Relaxed structures from a DFT study of the reaction W(CO)5* → W(CO)4* + CO* (further dissociation; following W(CO)6 → W(CO)5* + CO*; the grafted W is bonded to four Ta of the surface) on bare Ta(110)

They can include metastable forms and reference structures, such as a clean host or a free molecule. Learned potentials proposed many of the starting structures, and made any amorphous part.

A slab (C6O6Ta64W), relaxed in r2SCAN+rVV10 with the first 32 atoms held:
77
Lattice="11.4097 0 0 -3.8032 10.7572 0 0 0 25" pbc="T T F"
Ta 0.951 1.345 6
Ta 3.803 1.345 6
Ta 6.656 1.345 6
Ta 9.508 1.345 6
Ta 0 4.034 6
Ta 2.852 4.034 6
Ta 5.705 4.034 6
Ta 8.557 4.034 6
Ta -0.951 6.723 6
Ta 1.902 6.723 6
Ta 4.754 6.723 6
Ta 7.606 6.723 6
Ta -1.902 9.412 6
Ta 0.951 9.412 6
Ta 3.803 9.412 6
Ta 6.656 9.412 6
Ta 0 0 8.329
Ta 2.852 0 8.329
Ta 5.705 0 8.329
Ta 8.557 0 8.329
Ta -0.951 2.689 8.329
Ta 1.902 2.689 8.329
Ta 4.754 2.689 8.329
Ta 7.606 2.689 8.329
Ta -1.902 5.379 8.329
Ta 0.951 5.379 8.329
Ta 3.803 5.379 8.329
Ta 6.656 5.379 8.329
Ta -2.852 8.068 8.329
Ta 0 8.068 8.329
Ta 2.852 8.068 8.329
Ta 5.705 8.068 8.329
Ta 9.499 1.341 10.637
Ta 3.763 1.352 10.643
Ta 6.654 1.366 10.628
Ta -0.001 4.021 10.61
Ta 8.576 4.026 10.623
Ta -0.929 6.723 10.646
Ta 4.758 6.719 10.642
Ta 7.625 6.72 10.625
Ta 0.935 9.402 10.647
Ta 6.647 9.421 10.644
Ta 0.927 1.329 10.665
Ta 2.846 4.047 10.689
Ta 5.701 4.047 10.658
Ta 1.922 6.748 10.652
Ta -1.906 9.418 10.655
Ta 3.778 9.417 10.681
Ta -2.75 8.024 12.848
Ta 2.722 0.054 12.929
Ta 5.606 0.079 12.904
Ta 1.816 2.662 12.927
Ta 4.658 2.726 12.874
Ta 7.611 2.727 12.929
Ta 10.445 2.668 12.85
Ta 3.949 5.324 12.949
Ta -1.877 5.364 12.877
Ta 0.911 5.384 12.864
Ta 6.775 5.371 12.908
Ta 5.856 7.963 12.869
Ta 8.482 0.075 13.031
Ta 0.019 8.08 12.964
Ta 7.562 10.727 12.977
Ta 2.969 8.094 13.247
C 2.38 6.373 14.153
O 6.052 1.977 14.272
O 6.052 9.538 14.3
O 0.251 9.78 14.296
C 7.056 1.008 14.401
C 4.676 9.058 14.359
C 1.558 9.29 14.458
O 2.423 5.121 14.56
W 3.154 10.028 15.424
C 5.609 0.232 16.629
C 4.029 9.566 17.24
O 4.855 0.796 17.281
O 4.515 9.322 18.247

A slab (C6O6Ta64W), relaxed in r2SCAN+rVV10 with the first 32 atoms held:
77
Lattice="11.4097 0 0 -3.8032 10.7572 0 0 0 25" pbc="T T F"
Ta 0.951 1.345 6
Ta 3.803 1.345 6
Ta 6.656 1.345 6
Ta 9.508 1.345 6
Ta 0 4.034 6
Ta 2.852 4.034 6
Ta 5.705 4.034 6
Ta 8.557 4.034 6
Ta -0.951 6.723 6
Ta 1.902 6.723 6
Ta 4.754 6.723 6
Ta 7.606 6.723 6
Ta -1.902 9.412 6
Ta 0.951 9.412 6
Ta 3.803 9.412 6
Ta 6.656 9.412 6
Ta 0 0 8.329
Ta 2.852 0 8.329
Ta 5.705 0 8.329
Ta 8.557 0 8.329
Ta -0.951 2.689 8.329
Ta 1.902 2.689 8.329
Ta 4.754 2.689 8.329
Ta 7.606 2.689 8.329
Ta -1.902 5.379 8.329
Ta 0.951 5.379 8.329
Ta 3.803 5.379 8.329
Ta 6.656 5.379 8.329
Ta -2.852 8.068 8.329
Ta 0 8.068 8.329
Ta 2.852 8.068 8.329
Ta 5.705 8.068 8.329
Ta 3.817 1.335 10.614
Ta 0.974 1.352 10.578
Ta 6.668 1.365 10.644
Ta 9.516 1.357 10.635
Ta -0.059 3.987 10.556
Ta 5.689 4.04 10.642
Ta 4.725 6.723 10.633
Ta 6.704 9.442 10.617
Ta 2.817 4.037 10.657
Ta 8.508 4.023 10.652
Ta -0.962 6.707 10.65
Ta 1.873 6.743 10.746
Ta 7.623 6.727 10.698
Ta -1.871 9.402 10.679
Ta 0.963 9.424 10.661
Ta 3.842 9.442 10.68
Ta 4.669 2.759 12.824
Ta 5.779 8.006 12.825
Ta 2.894 0.036 12.884
Ta 0.119 0.12 12.931
Ta 5.625 0.139 12.92
Ta 1.924 2.609 12.901
Ta 10.436 2.672 12.889
Ta 0.719 4.988 12.927
Ta 6.684 5.267 12.885
Ta -0.002 7.933 12.949
Ta 7.586 2.663 13.009
Ta 9.395 5.372 13.005
Ta 3.632 5.569 13.003
C 1.772 6.725 13.048
Ta 8.768 0.028 13.074
Ta -2.877 8.217 13.157
Ta 3.012 8.398 13.233
O -1.516 7.034 14.069
O 5.325 6.167 14.242
O 7.089 0.885 14.294
C 4.419 7.229 14.401
C 6.447 9.594 14.352
C 3.307 10.204 14.467
O 7.837 9.622 14.606
W 4.796 9.054 15.369
C 5.858 7.924 16.715
C 4.923 10.467 16.855
O 6.456 7.289 17.456
O 8.811 0.492 17.685

A slab (C6O6Ta64W), relaxed in r2SCAN+rVV10 with the first 32 atoms held:
77
Lattice="11.4097 0 0 -3.8032 10.7572 0 0 0 25" pbc="T T F"
Ta 0.951 1.345 6
Ta 3.803 1.345 6
Ta 6.656 1.345 6
Ta 9.508 1.345 6
Ta 0 4.034 6
Ta 2.852 4.034 6
Ta 5.705 4.034 6
Ta 8.557 4.034 6
Ta -0.951 6.723 6
Ta 1.902 6.723 6
Ta 4.754 6.723 6
Ta 7.606 6.723 6
Ta -1.902 9.412 6
Ta 0.951 9.412 6
Ta 3.803 9.412 6
Ta 6.656 9.412 6
Ta 0 0 8.329
Ta 2.852 0 8.329
Ta 5.705 0 8.329
Ta 8.557 0 8.329
Ta -0.951 2.689 8.329
Ta 1.902 2.689 8.329
Ta 4.754 2.689 8.329
Ta 7.606 2.689 8.329
Ta -1.902 5.379 8.329
Ta 0.951 5.379 8.329
Ta 3.803 5.379 8.329
Ta 6.656 5.379 8.329
Ta -2.852 8.068 8.329
Ta 0 8.068 8.329
Ta 2.852 8.068 8.329
Ta 5.705 8.068 8.329
Ta 0.983 1.358 10.631
Ta 3.847 1.356 10.637
Ta 9.568 1.416 10.561
Ta 0.007 4.029 10.639
Ta 8.533 4.048 10.612
Ta -1.001 6.674 10.594
Ta 1.861 6.67 10.638
Ta -1.915 9.383 10.614
Ta 3.817 9.427 10.618
Ta 6.697 1.361 10.682
Ta 2.858 4.022 10.678
Ta 5.688 4.029 10.668
Ta 4.723 6.725 10.687
Ta 7.561 6.723 10.657
Ta 0.98 9.398 10.69
Ta 6.65 9.438 10.675
Ta 8.749 0.233 12.823
Ta 0.051 0.11 12.911
Ta 1.907 2.651 12.942
Ta -0.937 2.787 12.919
Ta 7.619 2.789 12.945
Ta 3.81 5.329 12.938
Ta 6.634 5.367 12.91
Ta 9.43 5.354 12.898
Ta -0.154 7.895 12.897
Ta -0.912 10.731 12.883
Ta 4.78 2.624 13.015
Ta 0.922 5.31 13.01
Ta 2.762 7.964 12.973
Ta 5.646 8.113 12.992
Ta 8.487 8.081 12.956
Ta 2.08 10.734 13.056
C 4.012 9.555 13.912
C 4.397 0.705 14.343
C -1.284 9.049 14.265
O -2.463 9.783 14.33
O 3.351 1.641 14.386
O 2.292 6.313 14.397
C 1.242 7.252 14.369
O 4.184 8.384 14.556
W 0.679 9.326 15.051
C 2.006 8.823 16.526
C -0.433 10.155 16.494
O -1.096 10.627 17.301
O 2.719 8.51 17.362

A slab (C6O6Ta64W), relaxed in r2SCAN+rVV10 with the first 32 atoms held:
77
Lattice="11.4097 0 0 -3.8032 10.7572 0 0 0 25" pbc="T T F"
Ta 0.951 1.345 6
Ta 3.803 1.345 6
Ta 6.656 1.345 6
Ta 9.508 1.345 6
Ta 0 4.034 6
Ta 2.852 4.034 6
Ta 5.705 4.034 6
Ta 8.557 4.034 6
Ta -0.951 6.723 6
Ta 1.902 6.723 6
Ta 4.754 6.723 6
Ta 7.606 6.723 6
Ta -1.902 9.412 6
Ta 0.951 9.412 6
Ta 3.803 9.412 6
Ta 6.656 9.412 6
Ta 0 0 8.329
Ta 2.852 0 8.329
Ta 5.705 0 8.329
Ta 8.557 0 8.329
Ta -0.951 2.689 8.329
Ta 1.902 2.689 8.329
Ta 4.754 2.689 8.329
Ta 7.606 2.689 8.329
Ta -1.902 5.379 8.329
Ta 0.951 5.379 8.329
Ta 3.803 5.379 8.329
Ta 6.656 5.379 8.329
Ta -2.852 8.068 8.329
Ta 0 8.068 8.329
Ta 2.852 8.068 8.329
Ta 5.705 8.068 8.329
Ta 2.925 4.122 10.542
Ta 6.662 1.369 10.645
Ta 9.534 1.367 10.638
Ta 0.055 4.045 10.635
Ta 8.584 4.022 10.626
Ta -0.974 6.685 10.607
Ta 1.896 6.734 10.647
Ta 7.608 6.674 10.631
Ta 0.927 9.419 10.6
Ta 3.784 9.408 10.586
Ta 6.622 9.368 10.607
Ta 3.778 1.366 10.688
Ta 5.743 4.031 10.68
Ta 4.765 6.715 10.657
Ta -1.931 9.412 10.694
Ta 0.94 1.332 10.785
Ta 2.203 2.996 12.764
Ta 8.475 0.044 12.855
Ta 7.654 2.764 12.881
Ta 6.709 5.309 12.938
Ta 9.496 5.313 12.933
Ta -0.034 7.957 12.851
Ta 1.872 10.719 12.883
Ta -0.81 2.718 12.952
Ta 0.965 5.447 12.987
Ta 3.893 5.399 12.982
Ta 5.789 7.939 12.964
Ta -2.812 7.957 13.006
Ta 2.915 8.127 13.028
Ta 7.433 10.434 12.992
Ta 2.746 0.086 13.133
Ta 4.88 2.627 13.298
C 1.032 1.483 13.489
C 4.601 9.376 14.227
O -0.066 1.283 14.33
O 2.423 6.366 14.345
C -1.216 8.969 14.292
C 1.402 7.344 14.375
O -2.43 9.612 14.463
C 4.487 0.696 14.684
O 4.441 8.2 14.73
W 0.781 9.404 14.919
O 4.623 1.918 15.175
C 2.272 9.546 16.326
O 3.045 9.653 17.16

A slab (C6O6Ta64W), relaxed in r2SCAN+rVV10 with the first 32 atoms held:
77
Lattice="11.4097 0 0 -3.8032 10.7572 0 0 0 25" pbc="T T F"
Ta 0.951 1.345 6
Ta 3.803 1.345 6
Ta 6.656 1.345 6
Ta 9.508 1.345 6
Ta 0 4.034 6
Ta 2.852 4.034 6
Ta 5.705 4.034 6
Ta 8.557 4.034 6
Ta -0.951 6.723 6
Ta 1.902 6.723 6
Ta 4.754 6.723 6
Ta 7.606 6.723 6
Ta -1.902 9.412 6
Ta 0.951 9.412 6
Ta 3.803 9.412 6
Ta 6.656 9.412 6
Ta 0 0 8.329
Ta 2.852 0 8.329
Ta 5.705 0 8.329
Ta 8.557 0 8.329
Ta -0.951 2.689 8.329
Ta 1.902 2.689 8.329
Ta 4.754 2.689 8.329
Ta 7.606 2.689 8.329
Ta -1.902 5.379 8.329
Ta 0.951 5.379 8.329
Ta 3.803 5.379 8.329
Ta 6.656 5.379 8.329
Ta -2.852 8.068 8.329
Ta 0 8.068 8.329
Ta 2.852 8.068 8.329
Ta 5.705 8.068 8.329
Ta 0.999 1.356 10.648
Ta 3.848 1.353 10.639
Ta 9.574 1.396 10.598
Ta 0.02 4.037 10.611
Ta 8.537 4.052 10.624
Ta -1.009 6.675 10.577
Ta 1.858 6.674 10.626
Ta -1.919 9.389 10.622
Ta 3.804 9.421 10.581
Ta 6.697 1.368 10.705
Ta 2.874 4.025 10.658
Ta 5.691 4.04 10.702
Ta 4.736 6.72 10.675
Ta 7.565 6.736 10.667
Ta 0.964 9.398 10.668
Ta 6.651 9.431 10.673
Ta 0.045 0.084 12.93
Ta 8.69 0.175 12.878
Ta 1.997 2.677 12.926
Ta 3.813 5.329 12.945
Ta 9.406 5.384 12.87
Ta -0.154 7.866 12.863
Ta 2.765 7.962 12.935
Ta -0.913 10.727 12.893
Ta 4.778 2.626 13.044
Ta -0.843 2.806 12.96
Ta 0.918 5.306 13.006
Ta 6.602 5.452 12.953
Ta 5.64 8.107 13.013
Ta 8.492 8.109 12.983
Ta 2.039 10.715 13.021
Ta 7.638 2.843 13.07
C 3.982 9.506 13.974
C 8.996 1.919 14.226
O 2.32 6.288 14.343
C -1.245 9.035 14.295
C 4.4 0.686 14.368
O 10.071 1.128 14.415
O 3.347 1.608 14.408
C 1.289 7.272 14.422
O -2.416 9.79 14.377
O 4.166 8.341 14.603
W 0.678 9.259 14.953
C -0.278 9.975 16.57
O -0.857 10.411 17.46
